Calculations on a perfect crystal of C11b WSi2 (pulled normal to (101) at 0 K with the lateral lattice held and no shear, in its smallest cell, which allows no slip) with PBEsol (remark: not checked against measurements) yield an ideal tensile strength (the highest normal stress) of 43.6 GPa.
Calculations on the reaction O(surface) + F2(g) → 2 F(surface) + 1/2 O2(g) on fluorine-terminated MgO(111) slab with 13.1 bridging F per nm², modified by substituting 2 F for each of 3.3 O atoms per nm² (0.92 nm² cell) with rev-vdW-DF2//r²SCAN+rVV10 (remark: not checked against measurements; a rebuilt layer, which a real surface needn't reach) yield a mean reaction energy (from zero up to this coverage) of -4.34 eV.
With ωB97M-V/SMD//B3LYP-D4, we obtain for aqueous-phase silicon–nitrogen bond hydrolysis assisted by H₃PO₄ in silicon nitride modeled as the Si(NH₂)₂(OH)-NHSiH₃ cluster (3 further explicit waters, etchant at 1 mol/L, associative path) (remark: this method missed its lab check) an electronic energy of the reactant complex relative to the separated reactants of -76.0 kJ/mol, an electronic energy of the first intermediate relative to the separated reactants (adduct) of -124.4 kJ/mol, an electronic energy of the second transition state relative to the separated reactants (2 H transfers) of -105.2 kJ/mol, an electronic energy of the second intermediate relative to the separated reactants (adduct) of -145.5 kJ/mol, an electronic energy of the third transition state relative to the separated reactants (Si-O forms) of -103.3 kJ/mol and an electronic energy of the third intermediate relative to the separated reactants (adduct) of -127.2 kJ/mol.
With PBEsol, we obtain for the band of the Si-H stretch of SiH bonded to Ge and two Si (one mode per cell) at the reacting site after the step SiH4(g) → SiH3* + H* (at two bonded surface atoms (bare Ge and bare Ge)) on H-terminated Si(110) (apart from the reaction site) (1.3 nm² cell) (remark: the product may have lower forms) a mean length of the stretching bonds of 1.508 Å.
With optB88-vdW//rev-vdW-DF2, we obtain for adsorbed CHC on the (110) surface of molybdenum (1.12 nm² cell) (remark: a forced packing, past saturation) a mean formation energy per adsorbate (8.0 per nm², against CH4(g) and H2(g)) of 2.02 eV.
With optB88-vdW//rev-vdW-DF2, we obtain for AlH₂F adsorbed on the Al/Ni termination of NiAl(110) (remark: the same calculation in rev-vdW-DF2 missed its lab check) an adsorption energy (negative if bound) of -1.93 eV and a formation energy (against Al(s), HF(g) and H2(g)) of -2.60 eV.
Calculations on the gas-phase reaction SnH3Ph → SnH2 + C6H6 with transition-state theory on ωB97M-V//PBE0-D3(BJ) (remark: not checked against measurements) yield a log10 of the high-pressure rate constant in s⁻¹ (200 °C) of -12.1, a log10 of the high-pressure rate constant in s⁻¹ (300 °C) of -7.7 and a log10 of the high-pressure rate constant in s⁻¹ (400 °C) of -4.6.
With PBEsol, we obtain for the fcc Cu Σ11 (113)[1-10] symmetric tilt GB with Zn at the boundary (1.18 solute atoms per nm²) (remark: the same calculation in r2SCAN missed its lab check) a segregation energy from its most stable site in bulk Cu (negative if bound) (most stable site) of -0.09 eV.
With ωB97X-D3(BJ), we obtain for the saddle point for the gas-phase TiBr₄ + Al(C₂H₅)₃ → Ti(C₂H₅)Br₃ + Al(C₂H₅)₂Br ligand-exchange reaction (singlet path, step 1 of 2) a Ti-Br distance (bond that the reaction breaks) of 2.38 Å, a Ti-Br Mayer bond order (bond that the reaction breaks) of 1.01, a Al-C distance (bond that the reaction breaks) of 1.99 Å, a Al-C Mayer bond order (bond that the reaction breaks) of 0.95, a Ti-C distance (bond that the reaction forms) of 3.12 Å and a Ti-C Mayer bond order (bond that the reaction forms) of 0.11.
With TASK on r²SCAN geometries, we obtain for Ge (Fd-3m) with As on 3.12% of the Ge sites (1.4×10²¹ cm⁻³) (periodic array of neutral dopants, at the undoped r2SCAN lattice, no spin-orbit coupling, conduction band edge taken at L) (remark: the same calculation in HSE06 missed its lab check; the Fermi level is uncertain; the sampled k-points may miss some valleys) a Fermi level above the valence band edge of 1.283 eV and a rise of the absorption edge of 0.628 eV.
With a collision-limit estimate on CCSD(T)//PBE0-D3(BJ), we obtain for the gas-phase reaction GeH3(NEt2) → GeH2(NEt2) + H (remark: not checked against measurements) a log10 of an upper bound on the high-pressure rate constant in s⁻¹ (200 °C) of -20.3, a log10 of an upper bound on the high-pressure rate constant in s⁻¹ (300 °C) of -13.8 and a log10 of an upper bound on the high-pressure rate constant in s⁻¹ (400 °C) of -9.2.
Calculations on B on Si's site next to interstitial O in β-Si3N4 (space group P63/m) (in its lowest form at each charge) with DD-r²SCAN (remark: not checked against measurements) yield a lowest principal value of the elastic dipole (positive if it expands the crystal) (charge -1, Fermi level at the valence band top) of -13.1 eV, a middle principal value of the elastic dipole (positive if it expands the crystal) (charge -1, Fermi level at the valence band top) of -6.5 eV and a highest principal value of the elastic dipole (positive if it expands the crystal) (charge -1, Fermi level at the valence band top) of -4.2 eV.
With r²SCAN-D4//ωB97X-D3(BJ), we obtain for the electron-attachment-induced fragmentation of vapor-phase RhCl(NH₂) into Rh(NH₂)⁻ and neutral Cl (remark: not checked against measurements; a ground state's spin is unsure) a thermochemical threshold energy at 0 K of 2.73 eV.
With LAK + Boltzmann transport with a constant relaxation time, we obtain for the Ta-Pt compound TaPt₃ (space group Pmmn, no. 59) (r2SCAN structure, axes a < c < b) (remark: the same calculation in r2SCAN missed its lab check on Hall coefficients for a constant mean free path; so anisotropic that a polycrystal's value can lie far from the mean) an ordinary weak-field Hall coefficient at 295 K (negative if electron-like) (field along a) of 7.52 ×10⁻¹⁰ m³/C, an ordinary weak-field Hall coefficient at 295 K (negative if electron-like) (field along b) of 1.67 ×10⁻¹⁰ m³/C, an ordinary weak-field Hall coefficient at 295 K (negative if electron-like) (field along c) of 2.06 ×10⁻¹⁰ m³/C and an ordinary weak-field Hall coefficient at 295 K (negative if electron-like) (averaged over directions) of 3.75 ×10⁻¹⁰ m³/C.
Calculations on tricarbonyl(trimethylenemethane)ruthenium adsorbed on a full inhibitor layer of CF3COOH (bound by CF3COOH → C2O2F3* + ½ H2; 6.3 per nm²), less one molecule per cell, on Ru (0001), bare (1.57 nm² cell) with r²SCAN+rVV10 yield a shortest distance from the molecule's C to an inhibitor's F of 2.99 Å, a height of the precursor's Ru above the undisturbed layer's top heavy atom of 3.8 Å and a net Bader charge of the adsorbed molecule of 0.03 e.
Calculations on the aqueous cleavage of the Si-O bond of Si(OH)3-OAs(OH)2 (a cluster model of arsenic-doped oxide) by HF with H3O⁺ (3 further explicit waters, etchant at 1 mol/L, its parts already together, associative path) with ωB97M-V/SMD//B3LYP-D4 (remark: this method missed its lab check) yield a Gibbs energy of the fourth transition state relative to the separated reactants (Si-O breaks, 25 °C) of 21.0 kJ/mol and a Gibbs energy of the product complex relative to the separated reactants (25 °C) of -8.0 kJ/mol.
Calculations on the isolated neutral O–Y diatomic system (lowest electronic state found, classical scattering by the repulsive part of the potential, by centre-of-mass energy) with scalar-relativistic LDA (remark: not checked against measurements) yield a momentum-transfer cross section (at 100 eV) of 2.54 Å², a momentum-transfer cross section (at 300 eV) of 1.59 Å², a momentum-transfer cross section (at 1000 eV) of 0.775 Å² and a momentum-transfer cross section (at 3000 eV) of 0.345 Å².
Calculations on Ti3AuH3 (space group Pm-3n) (r2SCAN structure) with r²SCAN + spin-orbit coupling + Boltzmann transport with a constant mean free path (remark: the same calculation in r2SCAN missed its lab check) yield an ordinary weak-field Hall coefficient at 295 K (negative if electron-like) of 4.07 ×10⁻¹⁰ m³/C.
Calculations on the aqueous-phase H⁺ dissociation step from C₇H₅O₃⁻ to C₇H₄O₃²⁻ (ligand, in any protonation state: salicylate) with ωB97M-V/SMD//B3LYP-D4 with no outer waters and a literature proton hydration energy (remark: this method missed its lab check; the method's mean absolute error on like measurements is 3.0 log units) yield a pKa at 25 °C of 19.9 and a standard Gibbs energy of reaction at 25 °C of 113.7 kJ/mol.
With HSE06 (partly with r²SCAN force constants) + T-matrix and Boltzmann transport, we obtain for Sb on Al's site in zinc-blende AlAs (space group F-43m) (charge +2, no free-carrier scattering) (remark: the same calculation in r2SCAN missed its lab check on dopants that give free carriers; the defect's scattering is probably a little low; from a small supercell, whose images affect the defect strongly) a lattice thermal conductivity at 300 K (1e17 defects/cm³) of 99.7 W/(m K), a lattice thermal conductivity at 300 K (1e18 defects/cm³) of 96.6 W/(m K), a lattice thermal conductivity at 300 K (1e19 defects/cm³) of 76.8 W/(m K), a lattice thermal conductivity at 300 K (1e20 defects/cm³) of 36.0 W/(m K) and a lattice thermal conductivity at 300 K (1e21 defects/cm³) of 12.7 W/(m K).
With r²SCAN+rVV10, we obtain for an unsupported 8-cation-layer (101) slab cleaved from ferroelectric o-ZrO₂ (Pca21) (polar axis c, at +3% biaxial strain, with 1 × (OH⁻ added on the positive face and H⁺ added on the negative face) per 39 Å² cell) (remark: not checked against measurements) a mean bond length of O bound to 2 cations (at the polarization's positive face) of 1.99 Å, a mean Bader charge of O bound to 2 cations (at the polarization's positive face) of -1.23 e, a mean bond length of O bound to 3 cations (at the polarization's positive face) of 2.14 Å, a mean Bader charge of O bound to 3 cations (at the polarization's positive face) of -1.31 e, a mean bond length of OH bound to 1 cation (at the polarization's positive face) of 1.94 Å and a mean Bader charge of OH bound to 1 cation (at the polarization's positive face) of -0.63 e.
Calculations on Ni→Ru substitution (Ni in place of Ru) at the Σ3 (111)[1-10] symmetric tilt GB in CsCl-structure RuAl (substituting for Ru 1.2 Å from the boundary plane, one solute atom per 0.62 nm²) with r2SCAN (remark: not checked against measurements) yield a segregation energy from a substitutional site in bulk RuAl (negative if bound) of 0.18 eV.
With ωB97M-V//ωB97X-D3(BJ), we obtain for the gas-phase oxidative addition Rh(C2H4)2(acac) + SiH4 → RhH(C2H4)2(SiH3)(acac) (acac: acetylacetonate) (remark: this method missed its lab check on transition metals' reaction enthalpies) a reaction enthalpy at 298 K of -5.1 kJ/mol, a Gibbs energy of reaction at 100 °C and 1 bar of 47.0 kJ/mol, a Gibbs energy of reaction at 200 °C and 1 bar of 61.0 kJ/mol, a Gibbs energy of reaction at 300 °C and 1 bar of 74.9 kJ/mol and a Gibbs energy of reaction at 400 °C and 1 bar of 88.7 kJ/mol.
With r²SCAN+rVV10, we obtain for Sc-doped wurtzite AlN with Sc on 12.5% of cation sites (stress-free, one quasi-random Al42Sc6N48 cell) (remark: this method missed its lab check) an electromechanical coupling kt² of 10.7 %.
With r2SCAN, we obtain for antipolar orthorhombic (Pbca) ZrO₂ doped with 6.25 cat.% Ge (stress-free, one quasi-random Zr30Ge2O64 cell) (remark: not checked against measurements) a calculated band gap (counting any defect levels) of 3.8 eV.
With r²SCAN+rVV10, we obtain for polar orthorhombic (Pca21) Hf0.5Zr0.5O2 with Ce on 9.38% of the cation sites (stress-free, one quasi-random Zr15Hf14Ce3O64 cell, single domain, axis 1 the long one and 3 along the polarization as counted from fluorite) (remark: not checked against measurements) a piezoelectric constant e33 of -1.65 C/m², a piezoelectric constant e31 of -1.52 C/m², a piezoelectric constant e32 of -1.59 C/m², a piezoelectric constant e15 of -0.19 C/m² and a piezoelectric constant e24 of 0.69 C/m².
With PBE0-D3(BJ)//ωB97X-D3(BJ), we obtain for the gas-phase ion-pair formation e⁻ + SnCl4(NMe3) → SnCl3(NMe3)⁺ + Cl⁻ + e⁻ (remark: not checked against measurements) a thermochemical threshold energy at 0 K of 6.31 eV.
With ωB97X-D3(BJ), we obtain for gaseous SnS⁺ (doublet, cation of: tin monosulfide) a zero-point energy of 0.026 eV and a harmonic wavenumber of 420 cm-1.
With scalar-relativistic PBE0, we obtain for the isolated neutral B–Cu diatomic system (lowest electronic state found, head-on collision, by centre-of-mass energy) (remark: not checked against measurements) a distance of closest approach (at 1000 eV) of 0.3218 Å and a distance of closest approach (at 3000 eV) of 0.1982 Å.
Calculations on SiF(ads) on CoSi(100), mixed Co–Si termination (1.17 nm² cell) with optB88-vdW//rev-vdW-DF2 (remark: not checked against measurements; lies above a mixture of thinner and denser layers in rev-vdW-DF2) yield a mean formation energy per adsorbate (13.7 per nm², against HF(g), SiH4(g) and H2(g)) of -1.32 eV.
With r²SCAN ΔSCF on HSE06 geometries, we obtain for an Al atom (bonded to 4 O at 1.75 to 1.83 Å; 4.9 Å into the amorphous Al2O3 from the interface) in a stack of Al₂O₃ (amorphous) on Ga₂O₃(-201) (β phase) (remark: atoms' shifts narrowly missed their lab check; one small model of the interface; the glass has partly ordered; the frozen core made Al's shifts 12% off in test molecules) a core-level Al 2p binding-energy shift (relative to the mean line inside the amorphous Al2O3) of -0.14 eV.
Calculations on gaseous MoCp2H (name: bis(cyclopentadienyl)hydridomolybdenum) with r²SCAN-D4//ωB97X-D3(BJ) (remark: not checked against measurements) yield a vertical ionization energy of 6.15 eV, an adiabatic ionization energy of 6.00 eV, a vertical electron affinity of 0.45 eV, an adiabatic electron affinity of 0.61 eV and an anion vertical detachment energy of 0.65 eV.